First-principles data

Crystal	Space group	Case	Theory	Remark	Result	measured
zinc-blende ZnS	F-43m	Bi substituting for S, 1 in 16	HSE06	-	computed widest gap in the density of states around E_F 2.118 eV; computed occupied-unoccupied gap 0.000 eV	undoped ZnS (sphalerite, F-43m): band gap = 3.67 eV
ordered Mg0.5Zn0.5O	C222, orthorhombic	-	PBEsol+D3	-	computed widest gap in the density of states around E_F 1.918 eV; computed occupied-unoccupied gap 1.918 eV	Mg0.5Zn0.5O (alloy): band gap = 4.5 eV (film)
Cd6MgSe3Te4	R3m, rhombohedral	-	BEEF-vdW	-	computed widest gap in the density of states around E_F 0.383 eV; computed occupied-unoccupied gap 0.383 eV	-
ordered Ba0.8Ca0.2F2	I4/m, tetragonal	neutral fluorine-site vacancy (7-fold site), 30-atom host supercell	DD-r²SCANH	-	computed widest gap in the density of states around E_F 7.782 eV; computed occupied-unoccupied gap 2.972 eV; total spin magnetic moment of the cell 1 Bohr magnetons; largest local spin magnetic moment μ_spin 0.030 Bohr magnetons	-
Ba2P7I	P21/m	neutral P vacancy (site 5 of 5), 40-atom cell	GW (G0W0 from r²SCAN)	-	computed widest gap in the density of states around E_F 1.367 eV; computed occupied-unoccupied gap 1.367 eV	-
Sn2ZrS2Se4	P3m1, trigonal	bismuth replacing tin (next to 3 S and 3 Se), substitution level 1/8	HLE16	doubtful: the moment doesn't fit the electron count, so bands are partly filled on this k-mesh	computed widest gap in the density of states around E_F 0.575 eV; computed occupied-unoccupied gap 0.000 eV	-
ordered In0.2Ga0.8P	I-4, tetragonal	tin replacing gallium, substitution level 1/12	optB88-vdW	-	computed widest gap in the density of states around E_F 1.227 eV; computed occupied-unoccupied gap 0.000 eV	-
WCuBa2O6	I4/mmm, tetragonal	-	HSE06	doubtful: a hybrid seldom loses a moment, so this one has probably kept a false state from its start	computed widest gap in the density of states around E_F 2.034 eV; computed occupied-unoccupied gap 0.000 eV; largest local spin magnetic moment μ_spin 0.000 Bohr magnetons	-
GeSiC3	R-3m, rhombohedral	aluminum replacing silicon, substitution level 1/8	r2SCAN	-	computed widest gap in the density of states around E_F 0.516 eV; computed occupied-unoccupied gap 0.000 eV	-
Al3BP2As2	Pmm2, orthorhombic	cadmium replacing aluminum (next to 4 As), substitution level 1/12	r²SCAN+D3(BJ)-ATM	-	computed widest gap in the density of states around E_F 0.759 eV; computed occupied-unoccupied gap 0.000 eV	-
Zn5CdO6	C2/m, monoclinic	-	r²SCAN+rVV10+SOC	-	computed widest gap in the density of states around E_F 1.112 eV; computed occupied-unoccupied gap 1.112 eV	-
ordered Cd0.5Hg0.5Te	P3m1, trigonal	lithium replacing mercury (site 2 of 2), substitution level 1/8	HSE06	-	computed widest gap in the density of states around E_F 0.837 eV; computed occupied-unoccupied gap 0.000 eV	-
MgCdSe2	Pmc21	neutral Se vacancy (site 2 of 2), 32-atom cell	BLYP+D3	-	computed widest gap in the density of states around E_F 2.103 eV; computed occupied-unoccupied gap 2.103 eV	-
AgLuTe2	P-3m1, trigonal	selenium replacing tellurium, substitution level 1/18	PBEsol	-	computed widest gap in the density of states around E_F 0.399 eV; computed occupied-unoccupied gap 0.399 eV	-
AgAuF6	P312, trigonal	oxygen replacing fluorine, substitution level 1/18	RS-DDH	-	computed widest gap in the density of states around E_F 2.604 eV; computed occupied-unoccupied gap 2.604 eV; total spin magnetic moment of the cell 1 Bohr magnetons; largest local spin magnetic moment μ_spin 0.620 Bohr magnetons	-
Ti3Cs4S14	C2/c, monoclinic	-	PBEsol	-	computed widest gap in the density of states around E_F 1.226 eV; computed occupied-unoccupied gap 1.226 eV	-